Computed values

* Au2HfRb2S4 (C222): GGA-PBEsol lowest zone-centre optic mode frequency (negative when imaginary) 16.72 cm-1
* O8Se3Te (Ama2): r2SCAN+D3(BJ) lowest zone-centre optic mode frequency (negative when imaginary) 33.42 cm-1
* MgPt5 (Cmmm), -0.75% axial strain in the [100] direction: GGA-PBEsol lowest zone-centre optic mode frequency (negative when imaginary) 97.42 cm-1
* Ti2ZnN (P63/mmc), +1% biaxial strain in the (0001) plane: PET-MAD-S 1.6 (machine-learned potential) lowest zone-centre optic mode frequency (negative when imaginary) 81.95 cm-1